compound	space group	case	theory	result
stannite Cu2CdGeTe4	-	-	WC	computed band gap 0.0 eV
monoclinic Pd3Co2In2	C2/m, #12	+1.5% biaxial strain in the (100) plane	PET-OMat-S (machine-learned potential)	energy relative to the unstrained cell 2.165 meV/atom; mean in-plane stress, positive in tension 1.440 GPa
rhombohedral Pb3Si4C2Ge5	R3m, #160	-	PET-OMAD-S (machine-learned potential)	lowest optical phonon at the zone centre (negative if imaginary) 15.05 cm⁻¹
tetragonal Zr8NiRuGa2	P422, #89	-	PBEsol	formation energy -0.4 eV per atom